{"compound": "HZO (HfZrO4)", "space_group": "Cmmm", "system": "W_Hf defect", "method": "r2SCAN with HSE06 band edges", "remark": "a charge may not be stable; the carriers may be the host's own; a further charge may be stable", "lowest stable charge [e]": -3}